Formula  Space group  Case  Theory  Remark  Result
SiHN(CH₃)₂* → N(CH₃)₂* + SiH* on Si-terminated C54-TiSi₂(111)  -  -  harmonic transition-state theory on r²SCAN+rVV10//rev-vdW-DF2  the same calculation in rev-vdW-DF2 missed its lab check on barriers  base-10 logarithm of the forward reaction rate constant in s⁻¹ at 200 °C 4.6; base-10 logarithm of the forward reaction rate constant in s⁻¹ at 300 °C 5.9; base-10 logarithm of the forward reaction rate constant in s⁻¹ at 400 °C 6.8; 300 °C reverse rate constant per site at unit coverages, log10(k/s⁻¹) 7.4
a single Mo adatom on one layer of pseudomorphic Rh on Ru(0001)  -  -  r²SCAN+rVV10  not checked against measurements; the added element's arrangement is assumed  hopping diffusion barrier E_hop along the lowest-barrier direction 0.536 eV
α-quartz silica  -  C at the O position neighboring As at the Si position, charge 0, spin 1/2, about C1 symmetry  DD-PBE0 on HSE06 geometries  -  total spin population on the As atoms 0.02 electrons; total spin population on the C atoms 0.75 electrons; total spin population on the O atoms 0.20 electrons; total spin population on the Si atoms 0.04 electrons
transformation of H₃PO₄ + Ge(OH)₃(OSiH₃) into P(O)(OH)₂(OGe(OH)₃) + SiH₃(OH) with H2O as the solvent  -  undissociated molecules at 1 mol/L in pure water, no explicit solvent  LC-ωPBE-D3(BJ)/SMD//B3LYP-D4  checked against only a few measurements  reaction Gibbs energy Δ_rG at 25 °C 7.1 kJ mol⁻¹
CuAu-I ordered In₀.₅Ga₀.₅As  -  Ga antisite on the As site, net spin 0 μB at charge 0 and 1 μB at charge -1  r2SCAN meta-GGA  one charge would lose its carrier to a band; such barriers missed their lab check, and real ones can be far lower  electron capture barrier E_b (classical, CCD, initial charge state q = 0) 0.09 eV; electron capture barrier from Marcus theory (initial charge state 0) 0.09 eV; Marcus hole-capture barrier, q = -1 0.07 eV
zinc-blende indium arsenide  F4̄3m  Sb at the In position, charge +2, no free-carrier scattering, 1e20 defects/cm³  PBEsol (partly with r²SCAN force constants) + T-matrix and Boltzmann transport  the same calculation in r2SCAN missed its lab check on dopants that give free carriers; the host's gap nearly or wholly closes in this functional  mode-averaged phonon scattering rate at 0.5 THz due solely to defect-induced mass disorder 0.00030 ns⁻¹; mode-averaged phonon scattering rate at 1 THz due solely to defect-induced mass disorder 0.011 ns⁻¹; mode-averaged phonon scattering rate at 1.5 THz due solely to defect-induced mass disorder 0.24 ns⁻¹; mode-averaged phonon scattering rate at 2 THz due solely to defect-induced mass disorder 0.18 ns⁻¹
defect complex of an oxygen vacancy and an added hydrogen atom near the a-HfO₂/a-In₂O₃ heterointerface  -  0.6 Å into the amorphous In2O3 from interface 1  TASK  one site in one model; a metastable level in HSE06; the glass itself may hold the carrier; the passivant doesn't stay bonded at the defect; the same calculation in HSE06 missed its lab check  (+2/+1) charge transition level above the VBM of amorphous In₂O₃ 0.99 eV
interstitial H near the Al₂O₃/Si(001) interface  -  1.5 Å into the amorphous Al2O3 from interface 2, the lower (001) face of Si against Al2O3, bonded to 1 O at charge +1, bonded to 1 Si at charge -1, Fermi level at the VBM of Si, against H2 molecules  r2SCAN meta-GGA  one site in one model; its depth differs with its charge; not checked against measurements  formation energy (q = -1) 0.99 eV
thermal ALD of IrSi on Si-terminated IrSi(011) (axes b < a < c) from Ir(acac)(CO)2, then Si2Cl6, then H2  -  doses: 10 Pa for 2 s then 100 Pa for 10 s then 100 Pa for 10 s, with 5 s purges, acac: acetylacetonate  a mean-field microkinetic model on optB88-vdW//rev-vdW-DF2 (worse than guessing on published processes)  this model missed its lab check; growth from the precursor alone may be false; the precursor already loosens a ligand as it lands; the model has no sink for the precursor's carbon, so any that stays limits growth; saturation is unsure, as dense layers rebuild the surface; no growth of IrSi, with solid SiO2 favoured; that may be false, as this functional puts deposition too far uphill  net number of Ir atoms deposited per unit area per cycle at 100 °C 0.00 atoms/nm²; net number of Si atoms deposited per unit area per cycle at 100 °C 0.00 atoms/nm²
amorphous InGaZnO_x (In/Ga/Zn molar ratio 2/1/2)  -  O atom (neighbours Ga at 1.90 Å (which has 4 O), Zn at 1.97 Å (4 O), Zn at 2.00 Å (4 O), Zn at 2.13 Å (5 O)), defect-free, quenched sample 3, 1 eV broadening, energy scale calibrated to ZnO's measured peak  LAK with a full core hole on r²SCAN geometries  such values missed their lab check; a learned potential made the glass  onset energy of the oxygen K-edge NEXAFS spectrum at the 0.25 Mb level 532.54 eV; centroid energy of the O K-edge absorption spectrum between 528 and 548 eV 538.50 eV; X-ray absorption peak energy E_p (O K edge, 1st of 3 peaks) 534.7 eV; absorption peak position E_peak at the O K edge (peak 2 of 3) 537.8 eV; O K-edge absorption peak energy (3rd of 3 peaks) 542.7 eV
the reaction Al(CH2CHCH2)I2* → AlI2* + CH2CHCH2* on Al/Co-terminated CoAl(110)  -  -  harmonic transition-state theory on optB88-vdW//rev-vdW-DF2  the same calculation in rev-vdW-DF2 missed its lab check on barriers; only an estimate, as no saddle converged  log10 of the reaction probability per gas-surface collision at 300 °C 0.0
amorphous InGaZnO_x (In/Ga/Zn molar ratio 5/1/6)  -  O atom (bonded to 1 In and 2 Zn at 1.91 to 2.04 Å), defect-free, quenched sample 3  r²SCAN with semicore states  such values missed their lab check; a learned potential made the glass  ¹⁷O C_Q 4.36 MHz
cubic molybdenum  Im3̄m  interstitial Cl  GGA-PBEsol  not checked against measurements; may not be converged with the cell's size  formation energy above that of the most favorable Cl site 3.02 eV
melt-quenched amorphous InGaZnO₄ (quench rate 3 K/ps)  -  O atom (bonded to 2 In and 1 Ga; 3.17 Å from the defect) at interstitial H (charge +1; as a hydroxyl; nearest metals Ga at 2.5 Å, Ga at 2.5 Å, In at 2.7 Å, In at 2.7 Å and In at 3.0 Å)  HSE06 on r²SCAN geometries  such values missed their lab check; a learned potential made the glass  ¹⁷O C_Q 5.93 MHz
Li2PdIn  F-43m  (001) top surface, current in that plane and perpendicular to [110], single crystal with fully diffuse surfaces  r²SCAN + a Boltzmann size-effect model  not checked against measurements; its bulk resistivity comes from a calculation that missed its lab check  ρ_film (5 nm, 295 K) 18.3 micro-ohm cm; ρ_film (10 nm, 295 K) 13.4 micro-ohm cm; ρ_film (20 nm, 295 K) 10.8 micro-ohm cm
reaction Rh(CH2CHCHCH2)(Cp)* → Rh(CH2CHCHCH2)* + (Cp)* on Rh(211)  -  -  RPBE//rev-vdW-DF2  no saddle, and the path may rise further  proposed-path barrier height above the adsorbed initial state 0.04 eV; highest energy on the proposed pathway, relative to the vapor-phase reactant -1.21 eV
W(NtBu)2(NMe2)2 adsorbed on Si(100)-(2×1), with one H on each dimer atom  -  coverage 0.42 per nm², intact  r²SCAN+rVV10  -  E_def(surface) 0.01 eV; ΔE_def of the adsorbate 0.03 eV; interaction energy of the deformed adsorbate and surface -0.72 eV; non-local van der Waals contribution to the adsorption energy -0.57 eV
3R-molybdenum disulfide  -  interstitial P  DD-RSH-CAM  a lower state may be missing; a further charge may be stable; this method missed its lab check  most positive stable charge state 0.00 e; minimum stable charge state -1 e
a free-standing (101) film of 8 cation layers cut from polar orthorhombic (Pca21) HfO2  -  polar axis c, with 3 HCl taken up on each face per 36 Å² cell, faces named by its polarization as cut  r²SCAN on r²SCAN+rVV10 geometries  not checked against measurements; the film left that phase as it relaxed, and what it became depends on the search  slab energy in excess of the bulk crystal and free HCl at 0 K, divided by the total area of both surfaces -0.122 J/m²; E_rel w.r.t. monoclinic P21/c bulk and HCl(g) at 0 K 26.9 meV per cation; E_ads per HCl on the clean slab (negative if exothermic) -1.681 eV
alpha-AlF₃ (011̄2) slab with one surplus AlF₃ formula unit on the surface  -  reaction Al(NH3)* + NH3(g) → Al(NH3)2* at the added Al atom (originally bonded to 5 F), 1.92 nm² cell  ωB97M-V//r²SCAN+rVV10  not checked against measurements; a state may be metastable  energy of reaction for ligand uptake -1.81 eV
aqueous cleavage of the Si-O bond of Si(OH)2-O in the ring Si(OH)2O(SiH2O)3 (a cluster model of SiO2) by H3PO4  -  3 further explicit waters, etchant at 1 mol/L, associative path  ωB97M-V/SMD//B3LYP-D4  this method missed its lab check  electronic energy of the post-reactive complex measured from the reactants at infinite separation -42.3 kJ mol⁻¹
an extra F atom in amorphous TiN  -  in one cell, at the highest saddle of the easiest endless path, with nearby atoms Ti 2.03, Ti 2.03, Ti 2.09, N 2.23 Å away, without zero-point energy  r2SCAN meta-GGA  not checked against measurements; for H in metallic glasses such barriers are mostly above the measured ones; a learned potential made the glass  activation energy of permeability (per atom, from F₂ gas) -1.94 eV; activation barrier for diffusion 2.33 eV
adlayer of NO on the Al-terminated (110) surface of Al₃Ta  -  1.4 nm² cell  RPBE//rev-vdW-DF2  not checked against measurements; the surface itself rearranges; at best metastable in rev-vdW-DF2; lies above a mixture of thinner and denser layers in rev-vdW-DF2  mean energy of adsorption per adsorbed species at 4.3 nm⁻² (more negative = stronger binding, zero = unbound) -1.61 eV
Mg2Cu3Si  P63/mmc  averaged over orientations, single crystal with fully diffuse surfaces  r²SCAN + a Boltzmann size-effect model  not checked against measurements; its bulk resistivity comes from a calculation that missed its lab check  resistivity of a 5 nm wide square wire at 295 K 42.5 micro-ohm cm; resistivity of a 10 nm wide square wire at 295 K 25.2 micro-ohm cm; resistivity of a 20 nm wide square wire at 295 K 16.5 micro-ohm cm; resistivity of a 50 nm wide square wire at 295 K 11.2 micro-ohm cm
O-deficient, Ca-doped monoclinic ZrO₂ (P21/c), 3.12% of cation sites holding Ca and 1.56% of O sites empty for charge neutrality  -  clamped to the polar phase's (001) plane at +2% biaxial strain, in its own lowest orientation, one quasi-random Zr31CaO63 cell  r²SCAN+rVV10  -  density 5.685 g/cm3; effective infrared-active mode frequency 347 1/cm
H-terminated Si(111)  -  reaction H* + H* → H2(g) (recombinative desorption) at two neighbouring top atoms (Ge-H and Ge-H), 1.15 nm² cell  r²SCAN+rVV10  -  transition-state interatomic distance of the H–H bond made in the reaction 0.82 Å; transition-state interatomic distance of the Ge–H bond broken in the reaction, smaller of two values 2.19 Å; R(Ge-H) in the transition-state geometry, longer of the two bonds broken 2.20 Å; lower bound on the imaginary frequency of the transition state 415 1/cm
bare AlN(101̄0) surface  -  reaction NH3(g) → NH2* + H* (dissociative adsorption; NH2 goes to the Al atom and H to the N atom) at two top atoms that surface each other across a trough (bare Al and bare N), 1.23 nm² cell  RPBE//r²SCAN+rVV10  not checked against measurements  energy of adsorption before reaction, with negative values for bound states -1.37 eV; energy of reaction, from isolated reactants to product -1.51 eV
reaction RuCl₂* + H* → RuCl* + HCl* on Al-terminated RuAl(100)  -  -  rev-vdW-DF2  this method missed its lab check; only an estimate, as no saddle converged  activation barrier with respect to the separately adsorbed reactants 1.53 eV
Ge:B (Fd-3m, [B] = 6.8×10²⁰ cm⁻³, 1.56% of Ge sites)  -  periodic array of neutral dopants, at the undoped r2SCAN lattice, no spin-orbit coupling, conduction band edge taken at L  r2SCAN meta-GGA  the same calculation in HSE06 missed its lab check  upward shift of the absorption onset energy 0.604 eV; free-hole optical mass m_opt 0.291 m₀; unscreened free-carrier plasma energy 1.80 eV
the reaction Pt(cyclo[CH2CH2CHCHCH2CHCHCH])* → Pt* + cyclo[CH2CH2CHCHCH2CHCHCH]* on Si-terminated PtSi(011) (axes b < a < c)  -  -  harmonic transition-state theory on RPBE//rev-vdW-DF2  a much lower path may exist; no saddle, and the path may rise further  base-10 logarithm of the forward reaction rate constant in s⁻¹ at 200 °C 3.1; base-10 logarithm of the forward reaction rate constant in s⁻¹ at 300 °C 5.0; base-10 logarithm of the forward reaction rate constant in s⁻¹ at 400 °C 6.3
tetragonal TlCu₂Se₂ (thallium copper selenide)  I4/mmm  r2SCAN structure  PBEsol + Boltzmann transport with a constant relaxation time  the same calculation in r2SCAN missed its lab check on Hall coefficients for a constant mean free path; so anisotropic that a polycrystal's value can lie far from the mean  initial slope dρ_H/dB of the ordinary Hall resistivity for B ∥ a at 295 K (negative if electron-like) 0.125 ×10⁻¹⁰ m³/C; low-field ordinary R_H (295 K, H ∥ c) 1.58 ×10⁻¹⁰ m³/C; orientationally averaged weak-field ordinary Hall coefficient at 295 K 0.609 ×10⁻¹⁰ m³/C
orthorhombic zirconia  Pca2₁  Y at the Zr position  r2SCAN meta-GGA  -  QTAIM charge of the Y atom with the defect in the +1 charge state 2.23 e; QTAIM charge of the Y atom with the defect in the -1 charge state 2.25 e